DFT-HSE06 run on missing oxygen atom near the interface of o-Hf0.5Zr0.5O2(100) on a-SiO2, 0.4 Å into the orthorhombic Hf0.5Zr0.5O2 from interface 2, at a site bonded to 1 Hf + 1 Zr (remark: one site in one model; a metastable level; this method missed its lab check; includes rebonding) finished: vertical level above valence band of orthorhombic Hf0.5Zr0.5O2 (charge +1 to +2) = 2.53 eV, reorganization energy in the final charge state, q = +1 → +2 = 2.13 eV, mass-weighted distortion ΔQ (+2/+1) = 14.7 amu^½ Å